Calculated properties

regular Si-O bond near the interface of SiO2 on GaN(1-100), 1.3 Å into the amorphous SiO2 from interface 1, total charge 0, reaction: Si-O + HF → Si-F + H-O | r²SCAN + harmonic transition-state theory (remark: one path at one site in one model; only H's modes are counted, with one too many at the saddle; no tunnelling; not checked against measurements) | k_f,H/k_f,D at 125 °C 1.5 | k_f,H/k_f,D at 400 °C 1.3 | deuterium kinetic isotope effect (k_H/k_D) for the backward reaction at 125 °C 1.8 | deuterium kinetic isotope effect (k_H/k_D) for the backward reaction at 400 °C 1.4